Computed values

- TaNi4RhTe2 in I4/mmm: DFT-r2SCAN ρ_calc 9.15 g/cm³, cohesive energy E_c 4.94 eV atom⁻¹, DOS at E_F 0.402 per eV per atom
- YWN3 in R3c, #161: DFT-r2SCAN ρ_calc 8.55 g/cm³, energy above the convex hull of competing phases 46 meV atom⁻¹, cohesive energy E_c 6.46 eV atom⁻¹
- Au2Zr5N4 in P-3m1, #164: DFT-r2SCAN ρ_calc 9.58 g/cm³, energy above the convex hull of competing phases 98 meV atom⁻¹, cohesive energy E_c 6.45 eV atom⁻¹, DOS at E_F 0.44 per eV per atom
- CaCo3V4O12 in P1: r2SCAN+U ρ_calc 5.11 g/cm³, energy above the convex hull of competing phases 57 meV atom⁻¹